According to BLYP, A15 vanadium-gallium (Pm-3n) (remark: doubtful) has a magnetization M of 0.07 μ_B/atom. According to DFT-PBEsol, a sheet of CrBr2 (C2/m) (4 layers) (remark: not the ground state) has a magnetization M of 1.33 μ_B/atom.